{"formula": "SrMoO4", "sg": "P4/nbm", "xc": "r2SCAN meta-GGA", "modulus of elasticity in shear [GPa]": 36, "elastic modulus [GPa]": 93, "experimental value": "SrMoO4 (I41/a): shear modulus = 33 GPa, Young's modulus = 87 GPa"}
{"formula": "orthorhombic VO", "sg": "Pmmn", "xc": "HSE06+D3", "calculated Eg [eV]": 3.29}